First-principles data

crystal	space group	system	functional	remark	surface energy γ [J/m2]
Nb-Rh-Al compound NbRh2Al3	No. 123	(110)-oriented surface, 8.3 Å film	hybrid DFT (HSE06)	doubtful: it includes the strain energy of another functional's geometry	2.08
Zr-Au-Ag compound Zr2AuAg	No. 139	(100)-oriented surface, 4.2 Å film	DFT (r2SCAN)	-	1.45
tungsten molybdenum germanide WMo2Ge6	No. 69	(100)-oriented surface, 7.0 Å film	MACE-MPA-0 (machine-learned potential)	-	1.30
Al2GaInP2Sb2(010)	No. 8	10.4 Å film	PET-OMAD-S (machine-learned potential)	-	0.49
yttrium rhodium aluminum germanide YRhAl4Ge2	No. 166	(11-20)-oriented surface, 10.2 Å film	PET-OMAD-S (machine-learned potential)	-	1.34
Mg2RhAu	P4/mmm	(110) surface, 9.1 Å film	r2SCAN+D3(BJ)-ATM	-	1.48
La3Au4Sn2	C2/m	(010) surface, 9.4 Å film	HSE03	doubtful: it includes the strain energy of another functional's geometry	1.05
LaAu4	I4/mmm	(001) surface, 4.8 Å film	DFT (PBEsol)	-	0.96
Tl2MnSnCl6	R-3	(11-20) surface, 7.4 Å film	DFT (PBEsol)	not the ground state	0.11
barium strontium iron oxide Ba2SrFeO6	No. 87	(100)-oriented surface, 8.8 Å film	PET-OMat-S (machine-learned potential)	-	0.92
AuAg	Pmma	(001) surface, 20.0 Å film	r2SCAN+rVV10+SOC	doubtful: it includes the strain energy of another functional's geometry	1.26
Sr2Ti2AsSbOF2	I4mm	(100) surface, 6.1 Å film	DFT (r2SCAN)	-	1.09